{"compound": "trigonal Na2UF6", "space_group": "No. 147", "method": "r2SCAN+U", "minimum uranium–fluorine bond distance d_min [Å]": 2.22, "minimum sodium–fluorine bond distance d_min [Å]": 2.30}